crystal	case	method	remark	result
GaEt3 adsorbed on hydroxylated α-Al2O3(0001), with 15.3 bridging OH per nm²	coverage 0.73 per nm², intact	RPBE-D3//r2SCAN+rVV10	not checked against measurements	adsorption energy (negative if bound) -1.14 eV
atomic S adsorbed on α-quartz SiO2(0001) with 9.7 geminal silanols per nm²	coverage 0.70 per nm²	r2SCAN+rVV10	this method missed its lab check; at best metastable, as a reacted form is lower in r2SCAN+rVV10	adsorption energy (negative if bound) -0.51 eV
atomic Cl adsorbed on Si0.5Ge0.5(100)-(2×1), with one H on each dimer atom	coverage 0.82 per nm²	HSE06-D3//r2SCAN+rVV10	not checked against measurements; one random arrangement of the alloy; a bond of the surface opens	adsorption energy (negative if bound) -2.24 eV; Ead referenced to 0.5 Cl2 -0.92 eV
CH2 adsorbed on Cl-terminated Si(100)-(2×1) with one Cl per dimer atom	coverage 0.85 per nm², intact	rev-vdW-DF2//r2SCAN+rVV10	not checked against measurements; distant slab atoms move, so it may depend on the cell's size; at best metastable, as a reacted form is lower in r2SCAN+rVV10	adsorption energy (negative if bound) -2.05 eV
InMe3 adsorbed on diamond(100)-(2×1), with one H on each dimer atom	coverage 0.99 per nm², intact	rev-vdW-DF2//r2SCAN+rVV10	not checked against measurements	adsorption energy (negative if bound) -0.42 eV
SiMe2Cl2 adsorbed on bare Ir(111)	coverage 0.98 per nm², intact	r2SCAN+rVV10	this method missed its lab check; at best metastable, as a reacted form is lower in r2SCAN+rVV10	adsorption energy (negative if bound) -0.71 eV
HfCl4 on the bare nickel (100) surface	coverage 1.04 per nm², intact	rev-vdW-DF2	the same calculation in r2SCAN+rVV10 missed its lab check	adsorption energy (negative if bound) -2.42 eV
Sn(NMe2)4 adsorbed on bare Ru(0001)	coverage 0.99 per nm², intact	r2SCAN+rVV10	this method missed its lab check; partly dissociated, with a bond stretched by over 18%; at best metastable, as a reacted form is lower in r2SCAN+rVV10	adsorption energy (negative if bound) -4.41 eV